Task: estimate the PET-OMat-S (machine-learned potential) result for Ni10Au2In3Co [Pmmm].
Answer: bulk modulus B0 155 GPa

Task: estimate the vdW-DF-C09 result for a (101)-oriented surface of CaLaCo4P4 [P4/mmm] (10.6-Å-thick slab) (remark: doubtful).
Answer: vacuum work function 4.4 eV

Q: What does r2SCAN meta-GGA give for the neutral Ru vacancy in SrRuFeGe2 [I-4m2] (25-atom supercell)?
A: The average outward relaxation of the first-neighbor shell around the defect is -0.189 angstrom and the maximum host-atom displacement is 0.263 angstrom.

Task: estimate the PET-OMAD-S (machine-learned potential) result for MgTaRuIr [F-43m].
Answer: polycrystalline longitudinal sound velocity 5.157 km/s, vt (polycrystal) 2.844 km/s and Debye temperature ΘD from the average sound velocity 383.2 K

Q: What does HSE06 hybrid DFT give for the neutral H interstitial in KIBr6 [P-1] (24-atom supercell)?
A: The calculated largest Eg near the Fermi energy is 1.615 eV, the calculated energy gap between occupied and unoccupied states is 1.615 eV, the net spin magnetic moment per cell is 1 μ_B and the maximum atom-resolved spin moment is 0.457 μ_B.

Q: What does PBEsol+SOC give for VH4O2ICl [Cm] (remark: not the ground state)?
A: The maximum atom-resolved spin moment is 2.601 μ_B and the maximum absolute local orbital moment is 0.008 μ_B.

Task: estimate the r2SCAN meta-GGA result for InGa2Te4 [I-42m].
Answer: formation enthalpy -0.3 eV/atom

Q: What does r2SCAN+SOC give for a (10-10)-oriented surface of Hf2AlB6 [P6/mmm] (9.2-Å-thick slab)?
A: The DOS within ~0.2 eV of EF is 0.336 states/eV per atom.

Q: What does HSE06 hybrid DFT give for the neutral Ti vacancy (site 1 of 2) in Ti3Ta3Si4 [C2] (30-atom cell, μi = μi(pure element)) (remark: doubtful: it includes the strain energy of another functional's geometry)?
A: The formation energy E_f is 4.2 eV.

Task: estimate the r2SCAN+D3(BJ)-ATM result for a neutral In interstitial in InGaSSe [C2/m] (24-atom cell, from the pure elements).
Answer: formation energy E_f 2.0 eV

Task: estimate the MS-B86bl result for a (101)-oriented surface of Ti5CuAl4 [P4/mmm] (11.1-Å-thick slab).
Answer: DOS within ~0.2 eV of EF 0.896 states/eV per atom

Q: What does r2SCAN+D3(BJ)-ATM+SOC give for the neutral Ag vacancy in HfPd2Ag [P4/mmm] (32-atom cell, μi = μi(pure element)) (remark: doubtful: it includes the strain energy of another functional's geometry)?
A: The formation energy E_f is 1.2 eV.

Q: What does r2SCAN meta-GGA give for a substitutional Ru atom in 2H-Ge (1 in every 48 substituted)?
A: The a is 3.990 angstrom, the lattice parameter c is 6.595 angstrom, the average distance from the impurity site to the 4 nearest atoms is 2.373 angstrom and the change in average atomic volume is -0.239 %.

Task: estimate the DFT (PBEsol) result for a (110)-oriented surface of NpCl4 [I4_1/amd] (8.7-Å-thick slab) (remark: doubtful).
Answer: vacuum work function 6.3 eV

Q: What does r2SCAN meta-GGA give for a (100)-oriented surface of MnNi3 [I4/mmm] (7.0-Å-thick slab) (remark: not the ground state)?
A: The DOS within ~0.2 eV of EF is 0.760 states/eV per atom, the spin polarization around the Fermi energy is -47.78 % and the maximum atom-resolved spin moment is 4.025 μ_B.

Q: What does MACE-MPA-0+D3(BJ) (machine-learned potential) give for the neutral Fe self-interstitial in filled skutterudite PrFe4As12 (34-atom cell, μi = μi(pure element))?
A: The formation energy E_f is 1.0 eV.